1. Ni6Ti3Si2 (space group Im-3m): a learned potential, on a structure that the potential relaxed and DFT didn't V_MLIP (MLIP-relaxed geometry, not DFT-relaxed) 12.40 Å^3/atom, formation energy from a machine-learning potential on its own relaxed structure without DFT relaxation -0.530 eV atom⁻¹, ΔE_MLIP vs. competing phases (MLIP-relaxed, not DFT-relaxed) 104 meV/atom
2. Mo3N4 (space group R-3m): r2SCAN formation energy from the elements -0.45 eV atom⁻¹
3. (101) W7Ta surface (space group P4/mmm): r2SCAN surface energy σ 3.86 J m⁻²
4. HfScN (space group Cmmm): r2SCAN bulk modulus 163 GPa
5. Cd3Hg7AgGdTe4Se8 (space group P1): HSEsol ρ 7.17 g/cm³, formation energy with respect to competing phases 81 meV/atom
6. Hg10GdLiSe4S8 (space group P1): r²SCAN+rVV10 (remark: the magnetic order is undecided) max. atomic moment 6.98 μ_B
7. AlCdMgAgS4 (space group I-4): HSE06 theoretical minimum direct band gap 3.02 eV
8. IrLu15O24 (space group C2): r2SCAN average volume per atom 13.8 Å^3/atom